Relaxed structures from a DFT study of interstitial H near the interface of nitrided SiO2 on Si0.75Ge0.25(110) strained to Si

They can include metastable forms and reference structures, such as a clean host or a free molecule. Learned potentials proposed many of the starting structures, and made any amorphous part.

A periodic cell (Ge24H5N8O68Si131, charge -1), relaxed in r2SCAN:
236
Lattice="10.8886 0 0 0 11.5491 0 -0.7137 -0.4219 31.6983" pbc="T T T"
Si 1.344 7.774 0.516
Si 2.523 5.643 0.674
Si 7.764 1.775 0.865
Si 7.964 5.513 0.924
Si 6.691 7.493 0.9
Si 2.812 9.54 0.879
Si 6.547 11.345 0.923
Si 7.962 9.457 1.014
Si 1.241 11.349 0.984
Si 2.343 1.886 1.078
Si 6.514 3.7 1.14
Si 1.071 3.856 1.095
Ge 10.793 7.607 2.609
Si 9.318 1.78 2.715
Si 3.781 5.724 2.726
Si 9.316 5.695 2.827
Si 3.786 1.747 2.934
Si 10.597 3.756 2.945
Ge 5.309 7.537 2.859
Si 3.956 9.499 2.89
Si 9.344 9.513 2.89
Si 5.223 11.43 2.87
Si 10.72 11.415 2.884
Ge 5.102 3.744 2.994
Si 7.948 1.802 4.676
Si 2.499 5.677 4.704
Si 1.129 7.569 4.72
Si 6.625 3.748 4.832
Si 1.146 3.756 4.8
Si 7.984 5.679 4.785
Ge 2.52 9.493 4.801
Ge 7.964 9.506 4.838
Si 6.582 11.459 4.783
Ge 2.474 1.786 4.89
Si 6.603 7.552 4.855
Si 1.097 11.412 4.851
Si 3.897 5.643 6.628
Ge 9.27 1.788 6.691
Si 9.326 5.696 6.712
Si 10.675 7.608 6.686
Ge 3.914 1.814 6.841
Si 5.299 3.758 6.765
Ge 10.693 3.752 6.759
Si 5.236 7.578 6.761
Si 3.901 9.508 6.766
Si 9.317 9.507 6.796
Si 5.284 11.41 6.764
Si 10.662 11.405 6.765
Ge 2.5 5.634 8.559
Si 1.144 7.595 8.627
Si 6.613 -0.116 8.714
Si 7.928 1.821 8.69
Si 1.157 3.69 8.712
Si 6.561 3.732 8.735
Ge 7.96 5.659 8.668
Si 6.603 7.615 8.696
Si 2.547 9.473 8.691
Si 7.974 9.519 8.724
Ge 1.164 11.42 8.713
Si 2.533 1.816 8.788
Si 9.31 1.799 10.616
Si -0.178 3.69 10.645
Ge 5.107 3.929 10.642
Si 3.649 6.035 10.6
H 2.685 7.352 10.585
Si -0.153 7.624 10.617
Si 5.312 7.652 10.642
Si 3.864 9.479 10.644
Si -0.216 -0.121 10.671
Ge 5.207 -0.097 10.675
Si 3.873 1.877 10.707
Ge 9.371 5.67 10.657
Si 9.333 9.504 10.658
Si 7.932 1.818 12.534
Si 6.56 3.707 12.539
Si 1.183 -0.135 12.576
Si 6.586 -0.081 12.647
Si 2.537 1.776 12.643
Si 1.142 3.666 12.594
Ge 2.462 5.643 12.613
Ge 7.94 5.651 12.64
Si 1.122 7.619 12.602
Si 6.587 7.607 12.594
Si 2.535 9.499 12.589
Ge 7.978 9.529 12.649
Ge -0.169 -0.142 14.547
Ge 9.274 1.803 14.505
Si -0.244 3.74 14.471
Si 5.251 3.662 14.479
Ge 3.942 5.64 14.528
Si -0.229 7.609 14.538
Si 5.262 7.641 14.527
Si 3.902 9.557 14.521
Si 5.294 -0.116 14.64
Si 3.869 1.766 14.614
Si 9.341 5.671 14.572
Si 9.315 9.507 14.639
Si 1.108 3.727 16.353
Si 6.54 3.688 16.404
Si 2.496 5.601 16.395
Ge 1.269 7.623 16.409
Si 6.664 7.663 16.422
Si 2.429 1.818 16.512
Ge 7.933 1.783 16.542
Ge 7.911 5.641 16.506
Si 2.587 9.594 16.461
Si 1.111 -0.129 16.561
Si 8.069 9.521 16.643
Si 6.582 -0.196 16.677
Si 3.915 5.649 18.197
Si 5.222 7.568 18.219
Si 5.213 3.727 18.305
Si -0.153 3.78 18.298
Si 9.434 5.705 18.32
Si 3.747 1.793 18.447
Si -0.012 7.513 18.375
Si -0.242 -0.069 18.536
Si 9.351 1.873 18.453
Si 3.803 9.387 18.465
Si 5.077 -0.1 18.558
Si 9.476 9.389 18.607
O 0.97 3.983 19.515
O 6.332 4.016 19.526
H 8.5 1.937 19.675
O 3.199 5.857 19.67
O 5.966 7.455 19.688
O 2.751 8.913 19.668
O 0.732 0.217 19.838
O 9.055 5.94 19.94
N 0.651 7.1 19.99
O 8.626 9.05 19.992
O 5.633 0.413 20.087
N 3.162 1.432 20.119
Si 1.667 1.052 20.849
Si 1.854 8.076 20.753
Si 4.621 1.298 21.048
Si 10.285 6.346 20.959
Si 1.057 3.917 21.137
Si 6.005 4.049 21.12
Si 3.447 5.69 21.261
Si 5.921 7.144 21.266
O 4.968 2.85 21.352
O 0.892 2.344 21.491
Si 8.548 8.466 21.508
N 5.194 5.556 21.551
O 1.111 9.247 21.61
O 2.517 4.424 21.675
N -0.218 4.884 21.81
O 7.425 7.331 21.756
O 7.346 3.582 21.924
N 2.819 7.17 21.924
O 9.84 7.574 21.935
O 2.015 0.127 22.117
O 5.14 8.31 22.092
O 8.305 9.765 22.419
O 4.674 0.656 22.526
O 8.243 0.914 22.543
Si 1.717 10.232 22.73
Si 7.811 2.437 23.002
Si 3.808 8.137 22.996
O 3.086 9.555 23.276
Si 10.018 4.505 23.372
Si 8.048 11.038 23.353
O 9.187 3.101 23.578
Si 5.515 0.769 23.903
O 6.483 2.118 23.945
O 8.993 5.658 23.859
O 0.667 10.43 23.91
O 6.54 11.056 23.959
O 0.487 4.474 24.272
O 4.237 7.575 24.46
O 9.059 10.886 24.597
O 6.758 6.853 24.722
O 4.418 0.687 25.103
Si -0.331 10.637 25.129
Si 8.17 6.172 25.159
Si 5.342 6.986 25.493
Si 0.934 5.198 25.638
O 0.8 6.834 25.596
O 4.836 5.525 25.911
O 9.056 7.321 25.869
O 0.065 0.419 25.967
O 2.402 4.652 26.051
H 7.89 5.056 26.07
O -0.197 9.321 26.072
Si -0.358 7.734 26.355
Si 4.141 -0.067 26.51
O 4.961 10.111 26.501
O -0.232 4.774 26.684
Si 3.84 4.69 26.835
O 5.564 7.741 26.923
O 2.611 11.077 26.918
O 4.645 3.291 27.044
Si -0.426 0.814 27.456
O 8.975 0.171 27.598
Si 5.626 9.188 27.637
O 4.74 0.812 27.716
O -0.438 2.396 27.697
O 7.148 9.695 27.846
O -0.26 7.453 27.946
Si -0.175 3.944 28.053
Si 4.848 2.297 28.312
O 3.594 5.329 28.308
Si 1.901 10.744 28.354
O 0.619 0.157 28.514
O 1.495 9.199 28.6
Si 8.211 10.671 28.564
O 1.285 4.171 28.683
O 9.624 4.551 29.08
O 4.814 9.23 29.067
O 6.205 2.291 29.191
Si 0.705 7.885 29.166
O 9.353 9.735 29.217
O 3.634 2.697 29.282
Si 2.333 5.223 29.335
O 1.779 6.724 29.445
O 2.97 11.06 29.544
O 7.446 -0.003 29.683
O 8.607 2.395 29.97
Si 7.266 1.531 30.189
Si 4.007 10.017 30.257
Si 9.144 3.838 30.451
H 2.704 0.978 30.73
N -0.098 8.032 30.693
Si 3.431 3.1 30.838
Si 9.68 9.349 30.751
N 2.652 4.649 30.916
O 8.093 4.801 31.211
O 3.127 9.071 31.245
O 4.984 10.899 31.186
N 2.617 1.735 31.401
O -0.493 3.495 31.385
H 5.084 7.11 31.405
O 8.285 8.945 31.432
O -0.56 10.668 31.448
O 4.884 3.342 31.481

A periodic cell (Ge24H5N8O68Si131, charge -1), relaxed in r2SCAN:
236
Lattice="10.8886 0 0 0 11.5491 0 -0.7137 -0.4219 31.6983" pbc="T T T"
Si 1.343 7.774 0.517
Si 2.521 5.643 0.68
Si 7.763 1.775 0.866
Si 7.963 5.511 0.925
Si 6.692 7.491 0.901
Si 2.813 9.541 0.872
Si 6.547 11.343 0.926
Si 7.962 9.455 1.017
Si 1.24 11.349 0.984
Si 2.343 1.884 1.08
Si 6.513 3.699 1.142
Si 1.071 3.855 1.098
Ge 10.793 7.607 2.611
Si 9.317 1.784 2.717
Si 3.779 5.724 2.738
Si 9.315 5.695 2.827
Si 3.785 1.743 2.936
Si 10.598 3.758 2.949
Ge 5.309 7.536 2.86
Si 3.959 9.499 2.878
Si 9.344 9.513 2.893
Si 5.228 11.429 2.875
Si 10.718 11.418 2.884
Ge 5.096 3.743 2.993
Si 7.947 1.813 4.678
Si 2.498 5.677 4.721
Si 1.129 7.568 4.72
Si 1.148 3.756 4.804
Si 6.615 3.752 4.83
Si 7.978 5.678 4.783
Ge 2.52 9.494 4.782
Ge 7.97 9.505 4.846
Si 1.095 11.411 4.849
Si 6.59 11.463 4.789
Ge 2.474 1.784 4.892
Si 6.603 7.555 4.856
Ge 9.272 1.792 6.691
Si 3.887 5.66 6.663
Si 9.324 5.685 6.706
Si 10.677 7.588 6.688
Si 3.907 9.526 6.734
Ge 3.913 1.812 6.842
Si 5.285 3.765 6.763
Ge 10.706 3.754 6.771
Si 5.235 7.588 6.762
Si 9.321 9.495 6.807
Si 5.296 11.417 6.768
Si 10.651 11.405 6.758
Ge 2.53 5.681 8.646
Si 1.144 7.625 8.631
Si 2.519 9.518 8.615
Ge 1.147 -0.093 8.699
Si 7.931 1.782 8.688
Si 1.173 3.724 8.732
Si 6.599 3.712 8.698
Ge 7.966 5.663 8.668
Si 6.597 7.612 8.699
Si 7.967 9.52 8.729
Si 6.583 11.415 8.746
Si 2.534 1.834 8.79
Si 9.309 1.797 10.618
Si -0.182 3.693 10.647
Ge 5.209 3.71 10.641
Si 3.897 5.692 10.605
Si -0.154 7.645 10.619
Si 5.299 7.553 10.641
H 2.644 7.84 10.631
Si 3.62 9.153 10.645
Si -0.214 -0.117 10.673
Si 3.876 1.741 10.707
Ge 9.377 5.68 10.658
Si 9.324 9.513 10.66
Ge 5.119 11.241 10.679
Si 7.934 1.783 12.539
Ge 2.494 5.686 12.533
Si 1.168 -0.104 12.594
Si 6.555 -0.096 12.619
Si 2.537 1.792 12.645
Si 1.159 3.7 12.578
Si 6.597 3.691 12.578
Ge 7.946 5.659 12.642
Si 1.126 7.645 12.6
Si 6.582 7.607 12.593
Ge 7.971 9.533 12.649
Si 2.508 9.539 12.666
Ge 9.277 1.808 14.509
Si -0.231 3.744 14.463
Si 5.238 3.671 14.483
Ge 3.933 5.657 14.498
Si -0.225 7.59 14.539
Si 5.262 7.65 14.529
Ge -0.181 -0.14 14.558
Si 5.308 -0.108 14.64
Si 3.87 1.765 14.615
Si 9.339 5.663 14.581
Si 9.32 9.495 14.632
Si 3.908 9.574 14.554
Si 1.112 3.729 16.351
Si 6.531 3.696 16.407
Si 2.5 5.602 16.381
Ge 1.27 7.622 16.412
Si 6.664 7.667 16.423
Si 2.429 1.818 16.513
Ge 7.933 1.797 16.543
Ge 7.906 5.643 16.511
Si 2.585 9.595 16.481
Si 1.108 -0.128 16.565
Si 8.075 9.522 16.639
Si 6.591 -0.19 16.675
Si 3.918 5.651 18.192
Si 5.223 7.571 18.22
Si 5.208 3.726 18.309
Si -0.152 3.783 18.296
Si 9.433 5.706 18.322
Si 3.748 1.79 18.448
Si -0.011 7.513 18.377
Si -0.245 -0.067 18.538
Si 9.351 1.879 18.454
Si 3.803 9.389 18.477
Si 5.084 -0.098 18.558
Si 9.477 9.389 18.607
O 0.97 3.985 19.514
O 6.331 4.012 19.527
H 8.502 1.945 19.678
O 3.198 5.863 19.664
O 5.971 7.453 19.686
O 2.756 8.917 19.684
O 0.73 0.217 19.841
O 9.056 5.938 19.942
N 0.651 7.1 19.993
O 8.625 9.047 19.992
O 5.638 0.417 20.088
N 3.163 1.427 20.119
Si 1.667 1.051 20.849
Si 1.852 8.076 20.759
Si 4.622 1.297 21.048
Si 10.285 6.345 20.961
Si 1.058 3.917 21.136
Si 6.003 4.048 21.12
Si 3.446 5.691 21.255
Si 5.921 7.142 21.265
O 4.965 2.849 21.354
O 0.894 2.344 21.491
N 5.192 5.556 21.548
Si 8.548 8.465 21.509
O 1.107 9.244 21.618
O 2.519 4.424 21.669
N -0.216 4.883 21.812
O 7.424 7.33 21.758
O 7.344 3.582 21.925
N 2.818 7.167 21.926
O 9.839 7.573 21.936
O 2.013 0.126 22.119
O 5.139 8.308 22.089
O 8.305 9.765 22.418
O 4.675 0.653 22.526
O 8.243 0.914 22.543
Si 1.718 10.231 22.734
Si 7.811 2.437 23.003
Si 3.809 8.135 22.995
O 3.088 9.554 23.275
Si 10.02 4.504 23.373
Si 8.049 11.037 23.353
O 9.187 3.101 23.578
Si 5.515 0.767 23.903
O 6.483 2.117 23.946
O 8.996 5.658 23.861
O 0.673 10.43 23.917
O 6.541 11.055 23.96
O 0.488 4.473 24.275
O 4.24 7.575 24.459
O 9.062 10.885 24.596
O 6.759 6.85 24.723
O 4.417 0.687 25.102
Si -0.33 10.637 25.132
Si 8.171 6.17 25.16
Si 5.343 6.986 25.493
Si 0.934 5.198 25.64
O 0.799 6.834 25.598
O 4.835 5.526 25.913
O 9.055 7.319 25.873
O 0.064 0.419 25.97
O 2.402 4.653 26.055
H 7.89 5.053 26.07
O -0.2 9.32 26.076
Si -0.359 7.733 26.357
Si 4.14 -0.067 26.509
O 4.961 10.113 26.5
O -0.231 4.775 26.687
Si 3.839 4.691 26.839
O 5.566 7.743 26.922
O 2.61 11.076 26.916
O 4.645 3.293 27.047
Si -0.426 0.815 27.459
O 8.975 0.173 27.601
Si 5.627 9.189 27.636
O 4.737 0.814 27.716
O -0.435 2.396 27.699
O 7.149 9.696 27.844
O -0.259 7.451 27.948
Si -0.174 3.945 28.057
Si 4.846 2.298 28.314
O 3.594 5.33 28.312
Si 1.901 10.744 28.354
O 0.62 0.158 28.516
O 1.495 9.199 28.601
Si 8.211 10.671 28.565
O 1.285 4.173 28.688
O 9.624 4.55 29.083
O 4.817 9.23 29.067
O 6.204 2.29 29.192
Si 0.706 7.885 29.168
O 9.351 9.734 29.218
O 3.633 2.698 29.285
Si 2.334 5.225 29.34
O 1.781 6.726 29.45
O 2.972 11.061 29.541
O 7.444 -0.005 29.685
O 8.607 2.393 29.97
Si 7.265 1.53 30.19
Si 4.008 10.016 30.255
Si 9.143 3.836 30.453
H 2.704 0.978 30.732
N -0.099 8.032 30.694
Si 3.431 3.1 30.84
Si 9.679 9.348 30.752
N 2.653 4.65 30.922
O 8.092 4.798 31.212
O 3.124 9.067 31.236
O 4.983 10.896 31.19
N 2.617 1.735 31.403
O -0.495 3.493 31.39
H 5.084 7.107 31.405
O 8.285 8.944 31.435
O -0.562 10.669 31.448
O 4.884 3.342 31.482

A periodic cell (Ge24H5N8O68Si131, charge -1), relaxed in r2SCAN:
236
Lattice="10.8886 0 0 0 11.5491 0 -0.7137 -0.4219 31.6983" pbc="T T T"
Si 1.345 7.776 0.511
Si 2.525 5.646 0.676
Si 7.764 1.777 0.864
Si 7.963 5.515 0.925
Si 6.691 7.494 0.898
Si 2.813 9.542 0.876
Si 6.547 11.346 0.923
Si 7.962 9.457 1.012
Si 1.243 11.351 0.982
Si 2.345 1.887 1.078
Si 6.514 3.701 1.139
Si 1.073 3.858 1.096
Ge 10.795 7.607 2.595
Si 9.322 1.782 2.711
Si 3.783 5.723 2.733
Si 9.316 5.698 2.827
Si 3.785 1.747 2.935
Si 10.598 3.76 2.944
Ge 5.31 7.538 2.858
Si 3.957 9.501 2.888
Si 9.346 9.513 2.887
Si 5.226 11.432 2.872
Si 10.719 11.416 2.88
Ge 5.104 3.743 2.993
Si 7.959 1.806 4.674
Si 2.502 5.674 4.713
Si 1.132 7.567 4.7
Si 6.632 3.747 4.826
Si 1.143 3.759 4.801
Si 7.987 5.683 4.788
Ge 2.517 9.495 4.797
Ge 7.972 9.507 4.839
Si 1.089 11.407 4.849
Si 6.591 11.464 4.781
Ge 2.464 1.782 4.887
Si 6.608 7.558 4.85
Si 3.903 5.647 6.643
Ge 9.282 1.788 6.691
Si 5.284 3.746 6.743
Si 9.322 5.699 6.722
Si 5.236 7.583 6.749
Si 10.679 7.611 6.656
Ge 3.905 1.804 6.834
Ge 10.701 3.761 6.77
Si 3.908 9.514 6.755
Si 9.307 9.497 6.81
Si 5.292 11.409 6.758
Si 10.659 11.395 6.769
Ge 2.532 5.677 8.612
Si 1.163 7.627 8.563
Ge 1.144 -0.115 8.724
Si 7.944 1.786 8.691
Si 1.155 3.733 8.737
Si 6.586 3.699 8.678
Ge 7.919 5.664 8.664
Si 6.564 7.619 8.698
Si 2.542 9.502 8.667
Si 6.626 11.398 8.707
Si 2.509 1.834 8.774
Si 7.992 9.486 8.765
Si 9.324 1.762 10.617
Si -0.209 3.684 10.644
Ge 5.223 3.743 10.641
Si 3.87 5.703 10.595
H 0.998 6.03 10.616
Si 0.027 7.343 10.619
Si 5.233 7.595 10.639
Si 3.835 9.47 10.645
Ge 5.224 -0.135 10.674
Si 3.835 1.807 10.704
Ge 9.286 5.622 10.663
Si 9.422 9.352 10.652
Si 10.642 11.364 10.672
Si 7.943 1.783 12.532
Ge 2.484 5.692 12.538
Si 1.162 -0.121 12.567
Si 1.142 3.71 12.567
Si 6.582 3.676 12.598
Si 6.544 7.612 12.592
Si 2.532 9.532 12.613
Ge 7.997 9.495 12.603
Si 6.597 -0.116 12.653
Si 2.513 1.793 12.654
Ge 7.895 5.658 12.652
Si 1.139 7.66 12.663
Ge -0.177 -0.151 14.545
Ge 9.284 1.805 14.503
Si 5.231 3.657 14.501
Si -0.237 3.75 14.459
Ge 3.939 5.647 14.496
Si 5.256 7.644 14.54
Si 3.906 9.563 14.533
Si 5.3 -0.117 14.645
Si 3.861 1.757 14.62
Si 9.337 5.678 14.564
Si -0.224 7.615 14.57
Si 9.299 9.5 14.625
Si 1.105 3.732 16.349
Si 6.543 3.691 16.409
Si 2.504 5.597 16.376
Ge 1.277 7.619 16.429
Si 6.665 7.67 16.425
Si 2.418 1.816 16.514
Ge 7.94 1.79 16.541
Ge 7.913 5.647 16.505
Si 2.582 9.599 16.466
Si 1.1 -0.131 16.562
Si 8.071 9.526 16.641
Si 6.588 -0.189 16.678
Si 3.917 5.649 18.189
Si 5.22 7.572 18.218
Si 5.213 3.728 18.306
Si -0.154 3.784 18.297
Si 9.433 5.709 18.323
Si 3.743 1.795 18.446
Si -0.009 7.513 18.384
Si -0.246 -0.068 18.541
Si 9.351 1.878 18.454
Si 3.801 9.392 18.467
Si 5.078 -0.094 18.558
Si 9.477 9.39 18.607
O 0.967 3.987 19.515
O 6.331 4.015 19.528
H 8.496 1.946 19.674
O 3.198 5.859 19.662
O 5.963 7.459 19.687
O 2.748 8.917 19.669
O 0.733 0.218 19.839
O 9.054 5.942 19.943
N 0.65 7.101 19.999
O 8.624 9.048 19.991
O 5.634 0.421 20.086
N 3.161 1.434 20.119
Si 1.666 1.055 20.849
Si 1.853 8.08 20.755
Si 4.62 1.302 21.048
Si 10.282 6.348 20.965
Si 1.055 3.92 21.137
Si 6.002 4.052 21.121
Si 3.445 5.693 21.253
Si 5.919 7.146 21.265
O 4.964 2.853 21.355
O 0.891 2.347 21.491
N 5.191 5.559 21.548
Si 8.546 8.468 21.508
O 1.109 9.25 21.613
O 2.515 4.429 21.671
N -0.22 4.884 21.813
O 7.423 7.331 21.756
O 7.343 3.585 21.926
N 2.821 7.173 21.922
O 9.836 7.577 21.939
O 2.015 0.13 22.118
O 5.141 8.313 22.092
O 8.301 9.768 22.417
O 4.675 0.657 22.525
O 8.24 0.916 22.543
Si 1.718 10.235 22.732
Si 7.809 2.439 23.003
Si 3.809 8.139 22.995
O 3.086 9.557 23.275
Si 10.018 4.505 23.374
Si 8.046 11.04 23.352
O 9.186 3.101 23.58
Si 5.514 0.77 23.902
O 6.481 2.119 23.946
O 8.993 5.658 23.861
O 0.67 10.434 23.912
O 6.539 11.058 23.96
O 0.486 4.474 24.274
O 4.237 7.578 24.459
O 9.06 10.887 24.595
O 6.758 6.855 24.721
O 4.416 0.689 25.102
Si -0.331 10.64 25.129
Si 8.169 6.175 25.16
Si 5.341 6.989 25.492
Si 0.933 5.2 25.639
O 0.799 6.836 25.594
O 4.836 5.528 25.91
O 9.055 7.324 25.869
O 0.063 0.422 25.967
O 2.402 4.655 26.053
H 7.888 5.06 26.073
O -0.198 9.324 26.072
Si -0.358 7.736 26.353
Si 4.14 -0.064 26.509
O 4.959 10.114 26.5
O -0.231 4.778 26.687
Si 3.84 4.693 26.835
O 5.564 7.744 26.922
O 2.61 11.082 26.917
O 4.645 3.295 27.044
Si -0.427 0.817 27.457
O 8.974 0.176 27.598
Si 5.626 9.191 27.636
O 4.74 0.816 27.715
O -0.436 2.399 27.698
O 7.148 9.698 27.844
O -0.259 7.455 27.944
Si -0.174 3.947 28.056
Si 4.848 2.3 28.312
O 3.595 5.332 28.309
Si 1.901 10.746 28.353
O 0.618 0.159 28.514
O 1.496 9.201 28.597
Si 8.211 10.674 28.562
O 1.287 4.173 28.685
O 9.626 4.553 29.083
O 4.815 9.232 29.067
O 6.205 2.294 29.191
Si 0.706 7.887 29.163
O 9.353 9.738 29.215
O 3.634 2.7 29.282
Si 2.335 5.226 29.336
O 1.78 6.727 29.445
O 2.97 11.062 29.542
O 7.445 -0.001 29.683
O 8.608 2.397 29.97
Si 7.266 1.533 30.189
Si 4.007 10.019 30.256
Si 9.146 3.839 30.453
H 2.702 0.982 30.728
N -0.097 8.035 30.689
Si 9.681 9.352 30.749
Si 3.432 3.102 30.837
N 2.654 4.653 30.917
O 8.096 4.802 31.214
O 3.128 9.072 31.243
O 4.984 10.902 31.187
N 2.616 1.739 31.4
O -0.491 3.494 31.387
H 5.083 7.111 31.402
O 8.286 8.948 31.431
O -0.559 10.671 31.446
O 4.884 3.344 31.481

A periodic cell (Ge24H5N8O68Si131, net moment 1 μB), relaxed in r2SCAN:
236
Lattice="10.8886 0 0 0 11.5491 0 -0.7137 -0.4219 31.6983" pbc="T T T"
Si 1.329 7.767 0.496
Si 2.511 5.637 0.65
Si 7.748 1.77 0.854
Si 7.941 5.509 0.91
Si 6.671 7.489 0.89
Si 2.792 9.535 0.867
Si 6.531 11.341 0.911
Si 7.943 9.451 1
Si 1.22 11.343 0.973
Si 2.315 1.883 1.061
Si 6.497 3.692 1.13
Si 1.051 3.858 1.081
Ge 10.772 7.604 2.592
Si 9.295 1.774 2.704
Si 3.766 5.721 2.687
Si 9.296 5.691 2.816
Ge 5.289 7.533 2.849
Si 3.761 1.743 2.917
Si 10.573 3.749 2.93
Si 3.934 9.492 2.878
Si 9.322 9.508 2.878
Si 5.194 11.424 2.852
Si 10.697 11.411 2.876
Ge 5.079 3.74 2.981
Si 7.914 1.791 4.657
Si 2.474 5.671 4.651
Si 1.11 7.566 4.7
Si 6.602 3.745 4.82
Si 1.124 3.75 4.782
Si 7.962 5.675 4.775
Si 6.583 7.548 4.844
Ge 2.499 9.489 4.787
Ge 7.934 9.508 4.819
Si 1.075 11.402 4.842
Si 6.547 11.454 4.762
Ge 2.45 1.778 4.874
Si 3.885 5.653 6.545
Ge 9.239 1.761 6.662
Ge 10.651 3.73 6.729
Si 9.306 5.69 6.703
Si 10.636 7.615 6.656
Ge 3.897 1.807 6.82
Si 5.27 3.755 6.753
Si 5.221 7.58 6.758
Si 3.885 9.505 6.753
Si 9.275 9.508 6.783
Si 5.269 11.404 6.754
Si 10.645 11.389 6.76
Ge 2.225 5.643 8.22
Si 1.075 7.661 8.601
Si 7.937 1.798 8.682
Si 1.093 3.649 8.692
Si 6.595 3.725 8.684
Ge 7.956 5.674 8.671
Si 6.565 7.607 8.706
Si 2.548 9.481 8.688
Si 7.958 9.503 8.733
Ge 1.15 11.423 8.711
Si 6.606 11.42 8.702
Si 2.53 1.818 8.771
H 3.297 5.743 9.582
Si 9.313 1.798 10.618
Si -0.161 7.633 10.625
Si -0.21 -0.114 10.676
Ge 5.235 -0.124 10.683
Si 3.842 1.814 10.713
Si -0.181 3.694 10.654
Ge 5.297 3.697 10.685
Ge 9.373 5.672 10.658
Si 5.317 7.658 10.697
Si 3.851 9.476 10.653
Si 9.332 9.517 10.66
Si 4.11 5.713 10.924
Si 1.184 -0.118 12.585
Si 7.985 1.786 12.567
Si 1.163 3.694 12.583
Si 6.647 3.683 12.629
Ge 2.492 5.682 12.628
Si 1.137 7.646 12.596
Si 6.611 7.635 12.632
Si 2.546 9.523 12.607
Si 6.603 -0.087 12.67
Si 2.543 1.79 12.671
Ge 7.963 5.674 12.651
Ge 8.014 9.539 12.674
Ge 9.321 1.8 14.534
Si 5.258 3.674 14.51
Si -0.214 3.754 14.478
Si 3.919 9.566 14.539
Ge -0.129 -0.141 14.577
Si 3.886 1.773 14.636
Ge 3.956 5.663 14.563
Si 9.365 5.68 14.582
Si -0.194 7.608 14.551
Si 5.283 7.657 14.557
Si 5.313 -0.109 14.659
Si 9.354 9.514 14.655
Si 1.126 3.734 16.367
Si 6.561 3.7 16.426
Si 2.513 5.605 16.428
Ge 1.296 7.631 16.428
Si 6.688 7.675 16.447
Si 2.45 1.829 16.532
Ge 7.934 5.652 16.516
Si 2.612 9.602 16.482
Si 1.141 -0.122 16.587
Ge 7.956 1.795 16.555
Si 6.608 -0.19 16.688
Si 8.099 9.528 16.655
Si 3.94 5.654 18.222
Si 5.246 7.574 18.244
Si 5.238 3.733 18.33
Si -0.136 3.785 18.315
Si 9.454 5.712 18.332
Si 0.007 7.52 18.39
Si 3.77 1.801 18.463
Si 9.368 1.88 18.471
Si 3.828 9.392 18.485
Si -0.226 -0.064 18.555
Si 5.099 -0.092 18.572
Si 9.496 9.394 18.626
O 0.992 3.988 19.521
O 6.356 4.027 19.545
H 8.508 1.943 19.687
O 3.218 5.863 19.685
O 5.985 7.46 19.709
O 2.766 8.915 19.672
O 0.753 0.222 19.847
O 9.069 5.953 19.944
N 0.668 7.104 19.999
O 8.638 9.048 19.999
O 5.656 0.425 20.093
N 3.182 1.433 20.124
Si 1.87 8.083 20.766
Si 1.687 1.058 20.861
Si 10.299 6.351 20.97
Si 4.64 1.304 21.06
Si 1.071 3.923 21.148
Si 6.02 4.057 21.141
Si 3.461 5.696 21.28
Si 5.936 7.149 21.29
O 4.977 2.859 21.354
O 0.908 2.349 21.494
Si 8.562 8.47 21.521
N 5.207 5.562 21.567
O 1.127 9.258 21.613
O 2.53 4.43 21.686
N -0.211 4.884 21.81
O 7.442 7.332 21.771
O 7.357 3.583 21.942
N 2.833 7.177 21.934
O 9.857 7.583 21.941
O 2.037 0.132 22.125
O 5.153 8.316 22.109
O 8.312 9.772 22.42
O 4.691 0.659 22.532
O 8.248 0.914 22.554
Si 1.729 10.239 22.741
Si 7.821 2.435 23.02
Si 3.819 8.143 23.013
O 3.095 9.56 23.289
Si 10.024 4.504 23.375
Si 8.053 11.038 23.364
O 9.2 3.098 23.587
Si 5.523 0.768 23.916
O 8.996 5.656 23.855
O 0.67 10.443 23.909
O 6.491 2.117 23.96
O 6.545 11.053 23.97
O 0.499 4.477 24.263
O 4.24 7.572 24.471
O 9.063 10.877 24.606
O 6.761 6.85 24.722
O 4.416 0.683 25.105
Si -0.325 10.639 25.134
Si 8.176 6.175 25.157
Si 5.347 6.977 25.499
Si 0.938 5.198 25.633
O 0.808 6.834 25.591
O 4.842 5.514 25.91
O 9.063 7.332 25.853
O 0.062 0.424 25.969
O 2.403 4.648 26.049
H 7.902 5.063 26.074
O -0.181 9.323 26.073
Si -0.351 7.735 26.346
Si 4.131 -0.075 26.509
O 4.935 10.093 26.497
O -0.238 4.775 26.669
Si 3.841 4.681 26.83
O 5.567 7.73 26.93
O 2.598 11.083 26.916
O 4.64 3.28 27.039
Si -0.437 0.818 27.455
O 8.965 0.173 27.595
Si 5.613 9.181 27.634
O 4.741 0.798 27.716
O -0.453 2.399 27.696
O 7.131 9.702 27.839
O -0.26 7.445 27.937
Si -0.19 3.949 28.041
Si 4.839 2.285 28.306
O 3.59 5.321 28.303
Si 1.886 10.747 28.35
O 0.605 0.16 28.517
O 1.484 9.201 28.601
Si 8.199 10.67 28.554
O 1.268 4.179 28.674
O 9.605 4.556 29.065
O 4.803 9.223 29.067
O 6.192 2.287 29.192
Si 0.7 7.882 29.156
O 9.337 9.727 29.206
O 3.62 2.683 29.272
Si 2.324 5.224 29.32
O 1.779 6.727 29.446
O 2.956 11.06 29.541
O 7.442 -0.008 29.686
O 8.596 2.396 29.969
Si 7.258 1.527 30.18
Si 3.993 10.014 30.248
Si 9.126 3.846 30.435
H 2.683 0.969 30.721
N -0.113 8.025 30.682
Si 9.662 9.339 30.738
Si 3.413 3.09 30.823
N 2.638 4.641 30.901
O 8.072 4.803 31.201
O 3.116 9.071 31.245
O 4.969 10.9 31.179
N 2.594 1.728 31.39
O -0.512 3.513 31.376
H 5.054 7.104 31.401
O 8.27 8.931 31.426
O -0.585 10.658 31.445
O 4.861 3.33 31.478
